Calculated properties

tetragonal SrCoGa5 in P4/mmm, Ge substitutional on Ga (12-fold site), 1 in every 20 substituted by r2SCAN meta-GGA → ΔE_sub 0.0 eV
Y2CrFe in R3m, Mn substituting for Cr, 1 in 7 by DFT-LDA (remark: doubtful: it includes the strain energy of another functional's geometry) → ΔE_sub -0.5 eV
orthorhombic Sr3PSb in Pmmn by r2SCAN meta-GGA → Debye temperature ΘD from the average sound velocity 242.9 K
rhombohedral HfSnS2 in R-3m by PET-MAD-S 1.6 (machine-learned potential) → lowest zone-centre optic mode frequency (negative when imaginary) 32.00 1/cm
tetragonal HfZr4C5(110) slab in I4/mmm, 7.0-Å-thick slab by HSE06 hybrid DFT → calculated band gap 0.0 eV
TiPt2Al, (110) thin film, thickness ≈ 8 Å, Ga substituted for the outermost Al by HSE12s → density of electronic states g(E) within roughly 0.2 eV on either side of the Fermi level 0.437 states/eV per atom, degree of spin polarisation around EF -3.13 %, maximum atom-resolved spin moment 1.222 μ_B
monoclinic Ta2Re3W2 in Cm by PET-OMAD-S (machine-learned potential) → average volume per atom 16 Å³/atom
orthorhombic TaMo2ReSe8 in Pmm2, neutral missing Mo atom (site 1 of 2), supercell size: 24 atoms by DFT (PBEsol) → density of electronic states g(E) within roughly 0.4 eV on either side of the Fermi level 0.450 states/eV per atom, maximum atom-resolved spin moment 0.000 μ_B
orthorhombic VNbO4 in Pmma, Hf substitutional on vanadium, 1 in every 4 substituted by HSE06 hybrid DFT → calculated widest gap in the density of states around EF 1.219 eV, calculated E_gap (HOMO-LUMO) 0.092 eV, total spin moment ms of the cell 7 μ_B, maximum atom-resolved spin moment 1.815 μ_B
SnMoSe4, Te substitutional on Se (next to 2 Mo and 1 Sn) in a sheet, 1 in every 24 substituted by optB86b-vdW (remark: doubtful) → work function 5.5 eV
NaNiO2 in P21/c, (010) surface, 13.5 Å film by HSE06 hybrid DFT → maximum atom-resolved spin moment 1.601 μ_B
orthorhombic Sr8BiSb3O2 in Amm2 by r2SCAN meta-GGA (remark: doubtful: a reported test of magnetic order or of stability may not show what is said of it) → mixing enthalpy with respect to I4/mmm Sr4Bi2O and I4/mmm Sr4Sb2O -0.763 meV/atom
tetragonal ScIrSn in P4/nmm, Zr substitutional on Sc, 1 in every 8 substituted by rVV10 (remark: doubtful: the average over energy may be far from the value at the Fermi level itself, and can even change the other way) → density of electronic states g(E) within roughly 0.4 eV on either side of the Fermi level 0.466 states/eV per atom
Sr2Au4InGa3 in P-4m2, neutral Au interstitial, 30-atom cell by r2SCAN+SOC → density of electronic states g(E) within roughly 0.4 eV on either side of the Fermi level 0.387 states/eV per atom
hexagonal Ti6Sn2Pt in P-62m by DFT (PBEsol) → formation energy per atom -0.5 eV atom⁻¹
trigonal Pd2AuAgSn4 in P-3m1, neutral missing Au atom, 32-atom cell, μi = μi(pure element) by rev-vdW-DF2 (remark: doubtful: it includes the strain energy of another functional's geometry) → E_form 0.6 eV
cubic Be6Mn8Si6O24SeS in P23 by PET-OMat-S (machine-learned potential) (remark: not the ground state) → average volume per atom 13 Å³/atom
cubic In3GaAs4 in Pm-3m by MS-B86bl → density of electronic states g(E) within roughly 0.4 eV on either side of the Fermi level 0.504 states/eV per atom
tetragonal Li2AuSn2(001) slab in I4_1/amd, 14.7-Å-thick slab by r2SCAN meta-GGA → surface energy 1.0 J/m2
monoclinic Mo2Sb3 in C2/m, Bi substitutional on Sb (site 3 of 3), 1 in every 18 substituted by r2SCAN+rVV10 (remark: doubtful: the average over energy may be far from the value at the Fermi level itself, and can even change the other way) → density of electronic states g(E) within roughly 0.4 eV on either side of the Fermi level 0.450 states/eV per atom
trigonal CuGa3Ge in P3_121 by optPBE-vdW → density of electronic states g(E) within roughly 0.4 eV on either side of the Fermi level 0.332 states/eV per atom
cubic IrAsTe in P2_13, O substitutional on As, 1 in every 8 substituted by rSCAN (remark: doubtful: it includes the strain energy of another functional's geometry) → ΔE_sub 1.5 eV
SnPt2O6, neutral missing Pt atom in a sheet, 27-atom cell, μi = μi(pure element) by r2SCAN meta-GGA → E_form 5.0 eV
cubic RhAuCuZn(110) slab in F-43m, 4.3-Å-thick slab by HSE06 hybrid DFT → density of electronic states g(E) within roughly 0.2 eV on either side of the Fermi level 0.324 states/eV per atom